1. Al3PAs2 [P3m1, No. 156]: MACE-MPA-0 (machine-learned potential) (remark: without LO-TO splitting) highest-frequency Γ mode without LO–TO splitting 408 cm-1
2. Se2MoO9 [Cmmm, No. 65]: DFT-PBEsol ΔEf -0.77 eV per atom
3. zirconium silver antimonide (Zr5AgSb3) [P6_3/mcm, No. 193], -0.8% [11-20] uniaxial strain: PET-OMat-S (machine-learned potential) strain-induced change in total energy 0.690 meV atom⁻¹, uniaxial stress (tension positive) -1.268 GPa
4. cadmium magnesium zinc oxide (Cd3MgZn2O6) [P31m, No. 157], -1% [11-20] uniaxial strain: DFT-PBEsol (remark: without LO-TO splitting) highest-frequency Γ mode without LO–TO splitting 544 cm-1
5. ordered In0.5Ga0.25Al0.25P [P-4m2, No. 115], +1% equibiaxial strain in (001): DFT-PBEsol calculated bandgap energy 1.22 eV [experimental value: unstrained In0.5Ga0.25Al0.25P (alloy, F-43m): band gap 2.25 eV (disordered alloy, at direct-indirect crossover composition)]
6. wurtzite AlSb [P63mc], +1.5% biaxial strain in the (0001) plane: PBE+D3(BJ) calculated minimum direct band gap 0.825 eV [experimental value: unstrained AlSb (zincblende, F-43m): smallest direct gap 2.3 eV (0 K, at zone centre)]
7. ordered Ta0.5Nb0.5As0.5P0.5 [Imm2, No. 44]: DFT-r2SCAN density of states within about 0.2 eV of the Fermi energy 0.136 states/eV per atom
8. ordered Al0.5In0.5GaO3 [P-3m1, No. 164]: DFT-PBE (remark: doubtful: it includes the strain energy of another functional's geometry) ΔEf -1.89 eV per atom